Simulation summary

We ran MACE-MPA-0 (machine-learned potential) on Ag$_2$PtCu$_4$Al$_3$ intermetallic (space group P3m1, trigonal) and found that its min. optical phonon freq. at Γ (imag. as negative) is 33.99 1/cm. We ran HSE06 hybrid DFT on AgAuGeO$_2$ (space group C2/c, monoclinic) (using the AgAuSnO$_2$ cell parameters) and found that its theoretical direct band gap is 2.443 eV. We ran LC-ωPBE on C2HCl5 (space group Pnma) (at 1 GPa) and found that its theoretical direct band gap is 12.29 eV. We ran DFT-LDA on SO$_4$ (space group C2/c, monoclinic) and found that its net spin moment is 0.4 Bohr magnetons per atom. When Al$_5$P$_2$As$_3$ (space group I$\bar{4}$m2, tetragonal) (P = 4 GPa) is calculated with HSE06 hybrid DFT, the theoretical direct band gap is 2.198 eV and the median energy of optical transitions is 5.717 eV. We ran DD-RSH-CAM on the rubidium sodium scandium sulfide RbNaSc$_2$S$_4$ (space group P$\bar{6}$m2, hexagonal) and found that its theoretical energy band gap is 3.3 eV. We ran WC on NbWPtCu intermetallic (space group Pmm2, orthorhombic) and found that its mean density of states in a window of roughly ±0.2 eV centred on E$_F$ is 0.710 states/eV per atom and its average band velocity magnitude at E$_F$ is 3.794 10⁵ m/s. When C$_{10}$H$_6$Se$_2$ (space group P$\bar{1}$, triclinic) ((001) plane strained biaxially by +2%) is calculated with rVV10, the theoretical energy band gap is 2.1 eV.